Simulation summary

We ran PET-OMat-S+D3(BJ) (machine-learned potential) on laitakarite (Bi₄Se₃) ((112̄0)-plane biaxial strain: +3%) and found that its strain energy is 10.03 meV atom⁻¹ and its half-trace of the in-plane stress tensor (compression negative) is 1.767 GPa.

We ran PET-OMat-S (machine-learned potential) on 4H-SiC (No. 186) ((0001)-plane biaxial strain: +1%) and found that its strain energy is 3.703 meV atom⁻¹ and its half-trace of the in-plane stress tensor (compression negative) is 5.533 GPa.

We ran LDA on WS₂ (No. 194) (uniaxial [11̄00] strain of +4.5%, laterally clamped) and found that its strain energy is 26.16 meV atom⁻¹ and its uniaxial tensile stress (negative in compression) is 10.55 GPa.

We ran SevenNet-l3i5+D3(BJ) (machine-learned potential) on 2H-WSe₂ (+2% [11̄00] uniaxial strain) and found that its strain energy is 3.002 meV atom⁻¹ and its uniaxial tensile stress (negative in compression) is 2.411 GPa.

When HfN (No. 194) ((0001)-plane biaxial strain: -0.5%) is calculated with PET-OMat-S (machine-learned potential), the strain energy is 1.005 meV atom⁻¹ and the half-trace of the in-plane stress tensor (compression negative) is -2.775 GPa.

We ran GFN1-xTB (tight binding) on nevskite (BiSe) ((0001)-plane biaxial strain: -4.5%, cell clamped out of plane) and found that its strain energy is 58.59 meV atom⁻¹ and its half-trace of the in-plane stress tensor (compression negative) is -8.874 GPa.

We ran MACE-MPA-0 (machine-learned potential) on L12 Pt₃Ga (No. 221) (+3% [001] uniaxial strain) and found that its strain energy is 5.037 meV atom⁻¹ and its uniaxial tensile stress (negative in compression) is 3.601 GPa.

We ran SevenNet-l3i5 (machine-learned potential) on OsFeSb₃As (No. 6) (uniaxial [010] strain of +3%, laterally clamped) and found that its strain energy is 5.573 meV atom⁻¹ and its uniaxial tensile stress (negative in compression) is 2.890 GPa.

We ran MACE-MPA-0+D3(BJ) (machine-learned potential) on Cu6Hg3As4S12 (R3) (+3% uniaxial strain along [0001], other dimensions held) and found that its strain energy is 5.208 meV atom⁻¹ and its uniaxial tensile stress (negative in compression) is 2.724 GPa.

We ran PBEsol on tetragonal perovskite BaTiO₃ (+1% [001] uniaxial strain) and found that its strain energy is 0.277 meV atom⁻¹ and its uniaxial tensile stress (negative in compression) is 0.894 GPa.

When Ba₃Sn₂ (No. 96) (uniaxial [001] strain of +1%, laterally clamped) is calculated with PET-MAD-S 1.6 (machine-learned potential), the strain energy is 0.711 meV atom⁻¹ and the uniaxial tensile stress (negative in compression) is 0.569 GPa.

We ran PET-OMat-S+D3(BJ) (machine-learned potential) on InGaAl₂P₄ (No. 160) (uniaxial [0001] strain of +1.5%, laterally clamped) and found that its strain energy is 2.286 meV atom⁻¹ and its uniaxial tensile stress (negative in compression) is 2.303 GPa.